Within r²SCAN+rVV10, triethylaluminium adsorbed on a full inhibitor layer of (dimethylamino)trimethylsilane (bound by SiMe3(NMe2) → SiC5H14N* + ½ H2; 2.0 per nm²), less one molecule per cell, on bare W(110) (1.48 nm² cell) is found to have a closest C···W contact, C of the molecule to W of the surface of 2.43 angstrom, a closest Al···W contact, Al of the molecule to W of the surface of 2.70 angstrom, a precursor Al height above the top non-hydrogen atom of the undisturbed layer of -2.6 angstrom and a Bader charge of the adsorbate of -0.16 e.